{"formula": "trigonal LiNbO3", "case": "boron substituting for lithium", "xc": "DFT-r2SCAN", "unpaired electrons (charge +2)": 0.0, "unpaired electrons (charge +1)": 1}
{"formula": "dissociative (e,2e) reaction of gas-phase ClNO leading to neutral NCl and the O⁺ ion", "xc": "B2GP-PLYP-D3(BJ)//ωB97X-D3(BJ)", "remark": "not checked against measurements", "thermochemical threshold energy at 0 K [eV]": 18.84}
{"formula": "gas-phase electron-impact dissociative ionization PdBr + e⁻ → Br⁺ + Pd + 2e⁻", "xc": "PBE0-D3(BJ)//ωB97X-D3(BJ)", "remark": "not checked against measurements; includes a large, rough spin-orbit shift", "thermochemical threshold energy at 0 K [eV]": 14.29}
{"formula": "gas-phase dissociative electron attachment e⁻ + HfCl2(OMe) → HfCl(OMe) + Cl⁻", "xc": "CCSD(T)//ωB97X-D3(BJ)", "remark": "not checked against measurements; the spin-orbit correction may lower a closed shell slightly too much", "thermochemical threshold energy at 0 K [eV]": 1.46}